Ba4HgI5 in Immm
functional: r2SCAN+rVV10
m*h,b: 0.32 mₑ
hole effective mass along the a axis: 1.1 mₑ
effective mass of holes in the c direction: 5.3 mₑ